DFT results

compound	symmetry	case	method	remark	result
a Ge dangling bond (backed by two Ge and one O) with added Cl near the interface of Al2O3 on Ge(001)	-	0.8 Å into the Ge from interface 1, the upper (001) face of Ge against Al2O3	r2SCAN	one site in one model; shallow levels aren't counted; a lower structure may be missing	single stable charge state over the full range of E_F in the Ge gap 0.00 e
HfZrO4	P21	Ga-for-Zr substitution (Ga(Zr)), an ordered alloy	r2SCAN with HSE06 band edges	may be too deep; the host's gap may be too narrow; the carriers probably lie mostly on the host's atoms; this method missed its lab check	(+/-) level relative to the valence band maximum 1.05 eV; (+/-) level's depth below the conduction band minimum 4.66 eV
alpha-Al2O3	R-3c	Bi on Al's site, neutral	PBEsol	-	d_Bi–O (3 nearest O) 2.14 Å; harmonic bismuth–oxygen stretch constant for the 3 closest oxygen atoms 12.7 eV/Å²; 4th to 6th shortest Bi–O interatomic distance 2.34 Å; Bi–O stretching force constant for the 4th to 6th nearest O atoms 3.4 eV/Å²
O-deficient site (V_O) with 2 H added, close to the a-HfO2/a-InGaZnO4 interface	-	2.4 Å into the amorphous InGaZnO4 from interface 1	HSE06	one site in one model	integrated spin density in charge state 0 0.00 μ_B
B at the Σ9 (221)[1-10] symmetric tilt boundary in face-centred cubic Rh	-	1.15 solute atoms per nm²	RPBE	the same calculation in r2SCAN missed its lab check	segregation energy at the most stable site, relative to the most stable site in bulk Rh (negative = bound) -0.91 eV
the gas-phase ion-pair formation e⁻ + SnF3(OH) → SnF3⁺ + OH⁻ + e⁻	-	-	CCSD(T)//ωB97X-D3(BJ)	not checked against measurements	0 K thermochemical limit for the reaction 12.09 eV
AlH(Me-amd) adsorbed on Al/Rh-terminated RhAl(110)	-	Me-amd: N,N'-dimethylacetamidinate	r2SCAN+rVV10//rev-vdW-DF2	the same calculation in rev-vdW-DF2 missed its lab check	formation energy taking Al(s), CH4(g), NH3(g) and H2(g) as the reference states 1.43 eV
N on O's site in amorphous In-Ga oxide (In:Ga = 2:1)	-	charge 0, with N bonded to Ga at 1.89 Å, In at 2.06 Å, In at 2.12 Å	r2SCAN	a learned potential made the glass	Bader charge on that N atom -1.12 e
Sc-substituted wurtzite GaN (33.3% cation-site substitution)	-	(0001) film at 0% biaxial strain, one quasi-random Ga32Sc16N48 cell, single domain	r2SCAN+rVV10	-	piezoelectric tensor component e33 at fixed internal coordinates -0.88 C/m²; ion-relaxation contribution to e33 2.63 C/m²; clamped-ion C33 359 GPa
amorphous TiO2 with 4.1 OH per 100 Å² of surface	-	reaction [C4H9S]* + Ru(tmm)(CO)3 → [C4H9S]Ru(tmm)(CO)2* + CO (Ru(tmm)(CO)3 = tricarbonyl(trimethylenemethane)ruthenium) at a full inhibitor layer of butanethiol (bound by BuSH + OH* → C4H9S* + H2O; 2.7 per nm²), less one molecule per cell,, 1.46 nm² cell, gas at 10 Pa	transition-state theory on HSE06-D3(BJ)//r2SCAN+rVV10	not checked against measurements; from a constrained structure, not a true saddle; one patch of a glass that a learned potential made; with estimated vibrations	Arrhenius activation energy for reaction from the adsorbed state (250 °C) 0.98 eV; decadic logarithm of the rate coefficient in s⁻¹ for reaction out of the adsorbed state at 250 °C 3.7; log10 of the rate constant of the reverse reaction in s⁻¹ at 250 °C 8.8; log10 of the reactive sticking probability at 250 °C -8.3
amorphous InGaO_x (In/Ga = 1/1)	-	O atom (bonded to 1 In and 3 Ga at 1.88 to 2.27 Å), defect-free, quenched sample 2	r2SCAN	such values missed their lab check; a learned potential made the glass	¹⁷O quadrupolar coupling constant C_Q -2.81 MHz; EFG asymmetry parameter η 0.25
RuO4(ads) on TiN(111) with NH termination, one NH on every next nitrogen lattice site	-	coverage 1.08 per nm², intact	r2SCAN+rVV10	not checked against measurements; an idealized termination; a bond of the surface opens	binding energy to the surface (negative if bound) -2.78 eV